Simulation summary

We ran r²SCAN on the (30-32) symmetric tilt grain boundary about the [1-210] axis in hcp Os (remark: this method missed its lab check) and found that its grain boundary energy is 2.095 J/m2 and its excess volume per unit area is 0.22 Å.

We ran r²SCAN on the Σ3 (55-1)/(117)[1-10] asymmetric tilt grain boundary in diamond-cubic C (remark: not checked against measurements; the boundary was relaxed in a higher electronic state) and found that its grain boundary energy is 3.036 J/m2 and its excess volume per unit area is 0.21 Å.

When the asymmetric 88° grain boundary (0 -1 1)/(2 3 -1) in δ-Ni2Si is calculated with RPBE (remark: not checked against measurements), the grain boundary energy is 0.54 J/m2.

We ran RPBE on the asymmetric 22.6° grain boundary (13 -11 3)/(7 13 -9) (Σ13) in CsCl-type RuAl (remark: not checked against measurements) and found that its grain boundary energy is 1.37 J/m2.

When the (40-41) twin boundary of TaN in its WC-type structure is calculated with GGA-PBEsol (remark: not checked against measurements; a lower structure may exist), the grain boundary energy is 2.775 J/m2.

We ran GGA-PBEsol on the Σ3 (110)/(114)[1-10] asymmetric tilt grain boundary in fcc Au (remark: the same calculation in r2SCAN missed its lab check; sensitive to the k-points) and found that its grain boundary energy is 0.267 J/m2.

We ran GGA-PBEsol on the asymmetric 52.2° grain boundary (3 -4 0)/(2 -11 10) (Σ75) in L12 Al3Sc (remark: not checked against measurements) and found that its grain boundary energy is 1.14 J/m2.

When the Σ3 (110) twist grain boundary in bcc Mo is calculated with r²SCAN (remark: this method missed its lab check), the grain boundary energy is 0.673 J/m2 and the excess volume per unit area is 0.07 Å.

We ran RPBE on the Σ77 (8-23)[11-2] symmetric tilt grain boundary in fcc Ir (remark: the same calculation in r2SCAN missed its lab check) and found that its grain boundary energy is 1.589 J/m2.

When the Σ5 (110)/(7-10)[001] asymmetric tilt grain boundary in bcc Ta is calculated with r²SCAN (remark: this method missed its lab check; may depend on the cell's size), the grain boundary energy is 1.59 J/m2 and the excess volume per unit area is 0.21 Å.

When the (32-52) twin boundary in WC-type WC is calculated with r²SCAN (remark: not checked against measurements), the grain boundary energy is 3.666 J/m2 and the excess volume per unit area is 0.29 Å.

We ran GGA-PBEsol on the (21-32) twin boundary in AlB2-type TiB2 (remark: not checked against measurements) and found that its grain boundary energy is 3.645 J/m2.

We ran r²SCAN on the Σ7 (321)[-111] symmetric tilt grain boundary in fcc Cu (remark: this method missed its lab check) and found that its grain boundary energy is 0.951 J/m2 and its excess volume per unit area is 0.25 Å.

We ran GGA-PBEsol on the (20-23) symmetric tilt boundary about the [1-210] axis in hexagonal close-packed Re (remark: the same calculation in r2SCAN missed its lab check) and found that its grain boundary energy is 1.619 J/m2.

We ran RPBE on the Σ13 (510)[001] symmetric tilt grain boundary in θ-CuAl2 (remark: not checked against measurements; a lower structure may exist; sensitive to the k-points) and found that its grain boundary energy is 0.425 J/m2.

When the 55° asymmetric boundary in hcp ruthenium where an (-11 7 4 1) plane meets an (-3 4 -1 -6) plane is calculated with RPBE (remark: not checked against measurements), the grain boundary energy is 2 J/m2.